DFT results

According to r2SCAN, NiPdSe [#62] has an average Bader volume per Ni atom of 10.5 Å³, an average Bader volume per Pd atom of 16.2 Å³ and an average Bader volume per Se atom of 17.4 Å³.
At the r2SCAN level, V2Fe2Au [#127] shows an average Bader volume per V atom of 10.5 Å³, an average Bader volume per Fe atom of 13.6 Å³ and an average Bader volume per Au atom of 20.2 Å³.
According to r2SCAN, Ti6Al2C [#225] has an average Bader volume per Ti atom of 13.0 Å³, an average Bader volume per Al atom of 23.7 Å³ and an average Bader volume per C atom of 13.8 Å³.
According to r2SCAN, V4W3Mo4 [#139] has an average Bader volume per V atom of 11.3 Å³, an average Bader volume per W atom of 17.3 Å³ and an average Bader volume per Mo atom of 16.4 Å³.
According to r2SCAN, K2CaV2O7 [#2] has an average Bader volume per K atom of 19.4 Å³, an average Bader volume per Ca atom of 12.3 Å³, an average Bader volume per V atom of 7.6 Å³ and an average Bader volume per O atom of 17.9 Å³.
At the r2SCAN level, PrPd2Si2 [#139] shows an average Bader volume per Pr atom of 19.4 Å³, an average Bader volume per Pd atom of 19.0 Å³ and an average Bader volume per Si atom of 16.1 Å³.
According to r²SCAN+rVV10, CuAs4S3Cl [#57] has an average Bader volume per Cu atom of 13.9 Å³, an average Bader volume per As atom of 24.2 Å³, an average Bader volume per S atom of 25.9 Å³ and an average Bader volume per Cl atom of 27.1 Å³.
According to r2SCAN, SrRh2Ir [#166] has an average Bader volume per Sr atom of 16.7 Å³, an average Bader volume per Rh atom of 18.8 Å³ and an average Bader volume per Ir atom of 19.9 Å³.